Calculated properties

We ran r2SCAN on a (0001)-oriented surface of Ti₃Mo₂ (R-3m) (9.1 Å film) and found that its work function is 3.7 eV.

We ran r2SCAN on Ca3Au4Zn2In2 (P-3m1) and found that its density of states within about 0.4 eV of the Fermi level is 0.455 states/eV per atom.

We ran HSE06 on a S substitutional on Se (SSe) in K₂HgSeTe (P2₁/m) (1 in 6) and found that its lattice constant a is 8.485 Å, its lattice constant b is 4.561 Å, its lattice constant c is 10.38 Å, its mean distance from the doped site to its nearest neighbour is 2.405 Å and its change in volume per atom is -0.857 %.

When a neutral missing Ga atom (VGa) in PdCuGaO₄ (Imma) (28-atom cell, from the pure elements) is calculated with r²SCAN-L (remark: doubtful: it includes the strain energy of another functional's geometry), the formation energy is 6.0 eV.

When V₃Ir₅ (Amm2) is calculated with PBEsol+SOC, the density of states within about 0.4 eV of the Fermi level is 0.865 states/eV per atom.

We ran r2SCAN on a (10-10)-oriented surface of Sc₃FeGa₃Sn₂ (P-62m) (12.0 Å film) and found that its density of states within about 0.2 eV of the Fermi level is 0.477 states/eV per atom.

When an Ir substitutional on Pt (IrPt) in CrPt₄PdP (P4/mmm) (1 in 16) is calculated with SevenNet-0 (machine-learned potential), the substitution energy is 0.2 eV.

When a neutral missing Ta atom (VTa) (5-fold site) in Ta₂TiC₂Si (I4mm) (30-atom cell) is calculated with r2SCAN, the mean outward shift of the defect site's first shell of neighbours is 0.064 Å and the largest shift of a host atom is 0.701 Å.